r2SCAN run on Ti₃CN₂ (space group #139), neutral vacancy on the C sublattice, 30-atom cell, chemical potentials of the pure elements finished: formation energy E_f = 1.43 eV
PBEsol run on LuReNiAl intermetallic (space group #216), neutral vacancy on the Al sublattice, 32-atom cell, chemical potentials of the pure elements finished: formation energy E_f = 4.81 eV
RPBE+D3 run on In₄Se₃S (space group #31), 2D sheet, 2-layer slab finished: effective mass of electrons = 0.19 m_0
r2SCAN run on ZrSnSe3Te (space group P3m1), Bi substituting for Sn, 1 in 4 finished: electronic density of states near the Fermi level (within about 0.4 eV) = 0.197 states/eV per atom
LAK run on Be2YTaSi2 (space group P-3m1), neutral Ta vacancy, 24-atom cell finished: electronic density of states near the Fermi level (within about 0.4 eV) = 0.279 states/eV per atom
r2SCAN run on Th2Ga (space group I4/mcm) finished: electronic density of states near the Fermi level (within about 0.4 eV) = 0.982 states/eV per atom
PBE run on tetragonal InTe finished: unit-cell edge length a = 8.616 Å, unit-cell edge length c = 7.222 Å; vs lab value: a = 8.437, c = 7.139 Å (TlSe type, tetragonal)
vdW-DF-C09 run on HfGa₂ intermetallic (space group #141), (001) surface plane, t_film = 6.3 Å (remark: doubtful: it includes the strain energy of another functional's geometry) finished: surface energy γ = 1.66 J m-2
r2SCAN run on hafnium tantalum carbide HfTa₂C₃ (space group #164), (101̄0) surface plane, t_film = 5.5 Å (remark: doubtful: it includes the strain energy of another functional's geometry) finished: surface energy γ = 3.85 J m-2
PBE run on C40 NbSi₂ (space group #180) finished: formation enthalpy = -0.56 eV/atom; vs lab value: formation enthalpy -32.1 kcal/mol (298 K)
PBE+D3(BJ) run on LiPN₂ (110) (space group #122), t_film = 4.8 Å finished: electron affinity (EA) = 2.85 eV
PBE run on Sn₄TeS₅Se₂, 2D sheet (remark: doubtful: it includes the strain energy of another functional's geometry) finished: mixing energy relative to isostructural Sn₂S₃Se and Sn₂Te₃Se sheets = 12.38 meV/atom
PBEsol run on Rb₂CdI₃Cl (space group #71) finished: effective mass of electrons = 0.43 m_0
r2SCAN run on sodium yttrium fluoride NaYF₄ (space group #166), substitutional O impurity at the F site (10-fold site), 25% O doping finished: total spin moment per cell = 1 Bohr magnetons, maximum site-projected spin moment = 0.510 Bohr magnetons
PBE run on niobium germanide NbGe₂ (space group #139), (001) surface plane, t_film = 8.5 Å (remark: doubtful: it includes the strain energy of another functional's geometry) finished: surface energy γ = 1.18 J m-2
LDA run on iron arsenide FeAs₂ (space group #58), substitutional Ir impurity at the Fe site, substituted fraction x = 1/8 (remark: doubtful: it includes the strain energy of another functional's geometry) finished: substitutional energy = 0.06 eV
PBE run on tin platinum sulfide SnPtS₄ (space group #12), 2D sheet, 2-layer slab finished: electron affinity (EA) = 5.09 eV
PBEsol run on TiGeSi (space group C2/c), (010) surface, 4.2 Å film finished: surface energy γ = 1.71 J m-2
PET-OMAD-S+D3(BJ) (machine-learned potential) run on Cd₂SeTe (space group #160), substitutional As impurity at the Te site, substituted fraction x = 1/7 finished: substitutional energy = 1.20 eV
PBEsol run on Cu₄OS (space group #215) (remark: doubtful) finished: average ε∞ = 9.951, isotropically averaged refractive index n(λ → ∞) = 3.155
MACE-MPA-0 (machine-learned potential) run on Ga₆P₅As (space group #5) finished: lowest optical-branch frequency at the BZ center (negative for an imaginary mode) = 90.91 1/cm
PBE run on scandium indium nitride ScInN₂ (space group #166), (112̄0) surface plane, t_film = 6.5 Å finished: IP = 4.11 eV
PET-MAD-S 1.6 (machine-learned potential) run on tungsten molybdenum sulfide WMoS₄, neutral S-on-W antisite defect in a sheet, 36-atom cell, chemical potentials of the pure elements finished: formation energy E_f = 5.79 eV
PBE run on hafnium vanadium nitride HfVN₂ (space group #187), (112̄0) surface plane, t_film = 7.3 Å finished: work function Φ = 3.79 eV